DFT results

We ran MS1 on H$_{6}$Li$_{2}$Pd [Fm-3m] and found that its energy of formation is -0.25 eV/atom. When MoNi$_{5}$ [Cmmm] is calculated with OFR2 (remark: doubtful: it includes the strain energy of another functional's geometry), the energy of formation is -0.04 eV/atom. We ran DFT-HSE06 on BeGe$_{2}$PSb$_{3}$Zn [P1] (remark: doubtful: it includes the strain energy of another functional's geometry) and found that its energy of formation is -0.07 eV/atom. When HfPd$_{2}$ [Fddd] is calculated with DFT-r2SCAN, the energy of formation is -0.83 eV/atom. When AlGe$_{2}$NiSr [I4mm] is calculated with DFT-PBEsol, the energy of formation is -0.48 eV/atom. When AlHfInTa [P4mm] is calculated with PET-OMat-S (machine-learned potential), the energy of formation is -0.12 eV/atom. We ran DFT-HSE06 on F$_{6}$InLa [Fm-3m] and found that its energy of formation is -3.47 eV/atom. We ran SevenNet-l3i5 (machine-learned potential) on Al$_{3}$Ti$_{2}$ [C2/m] (remark: doubtful: it relaxed to a cell whose proportions differ from the given one's by over 8%) and found that its energy of formation is -0.42 eV/atom. When ordered In$_{0.2}$Ga$_{0.8}$P [R3m] is calculated with DFT-PBEsol, the energy of formation is -0.35 eV/atom. When CdLaScZn [F-43m] is calculated with DFT-r2SCAN, the energy of formation is -0.28 eV/atom. When ReSSe [F-43m] is calculated with WC, the energy of formation is -0.54 eV/atom. When AlY$_{2}$ [I4/mcm] is calculated with TM (remark: doubtful: it includes the strain energy of another functional's geometry), the energy of formation is -0.25 eV/atom. When ordered RbHg$_{0.5}$Zn$_{0.5}$F$_{3}$ [Fm-3m] is calculated with DFT-PBEsol, the energy of formation is -2.27 eV/atom. We ran DFT-PBEsol on AgBaBr$_{6}$ [R-3m] and found that its energy of formation is -1.01 eV/atom. We ran DFT-HSE06 on AgCdScY [P4mm] (remark: doubtful: it includes the strain energy of another functional's geometry) and found that its energy of formation is -0.34 eV/atom. We ran PET-MAD-S 1.6+D3(BJ) (machine-learned potential) on K$_{2}$S$_{4}$SnTh [P2/m] and found that its energy of formation is -1.68 eV/atom.